Calculated properties

- CaScFe<sub>2</sub>Si<sub>2</sub>C in Cm: r2SCAN net magnetization 0.020 T, spin polarisation P(E<sub>F</sub>) 35 %
- Sc<sub>3</sub>Au<sub>2</sub>Al<sub>3</sub> in P-62m: r2SCAN plasma frequency 4.11 eV, rms electron group velocity at E<sub>F</sub> 5.13 ×10⁵ m/s, product of electrical resistivity ρ and carrier mean free path λ 15.4 ×10⁻¹⁶ Ω m², smallest intraband plasma frequency 3.04 eV, largest principal value of ω<sub>p</sub> 5.67 eV, ρλ along the most favorable axis 8.68 ×10⁻¹⁶ Ω m²
- Tm<sub>5</sub>Pt<sub>4</sub> in Pnma: r2SCAN average atomic basin volume of thulium from Bader analysis 15.5 Å3, average atomic basin volume of platinum from Bader analysis 29.7 Å3
- Rb<sub>6</sub>BrF<sub>5</sub> in C2/m: r2SCAN+rVV10 minimum Rb–F interatomic distance 2.65 angstrom, minimum Rb–Br interatomic distance 3.19 angstrom
- Na<sub>3</sub>GeSe<sub>3</sub> in P2<sub>1</sub>/c: r2SCAN+rVV10 electron effective mass m* 0.95 mₑ
- PtO<sub>2</sub> in R-3m: r2SCAN+rVV10 shifted to the HSE06 gap n<sub>⊥c</sub> (λ = 589 nm) 2.94, refractive index along the c axis at 589 nm 2.24
- NiCoFeO<sub>4</sub> in Imma: r2SCAN+U m<sub>h</sub>* (∥ b) 0.77 mₑ, hole effective mass along the a axis 4.3 mₑ, effective hole mass along the crystallographic c axis 16 mₑ
- LaYSe<sub>3</sub> in Pmmn: r2SCAN+rVV10 shifted to the HSE06 gap calculated offset of the absorption onset above the band gap 0.33 eV, threshold energy for direct absorption of 10 per micrometer 2.78 eV, optical absorption coefficient for vertical transitions at a wavelength of 589 nm 2.6 per μm, photovoltaic efficiency limit of a 0.5 μm film from direct optical transitions 20.7 %